First-principles data

* Pd₂Pt₃Al₂ in C2/m: r2SCAN elastic constant (C46) 5.0 GPa
* MgCrSi2O6 in C2/c: r2SCAN+U elastic constant (C46) -1.0 GPa
* MgPt₆Sb in Fm3̄m: r2SCAN elastic constant (C11) 272 GPa, elastic constant (C12) 181 GPa, elastic constant (C44) 75.8 GPa
* TaRh2Zn in I4/mmm: r2SCAN elastic constant (C11) 309 GPa, elastic constant (C12) 188 GPa, elastic constant (C13) 206 GPa, elastic constant (C33) 329 GPa, elastic constant (C44) 122 GPa, elastic constant (C66) 150 GPa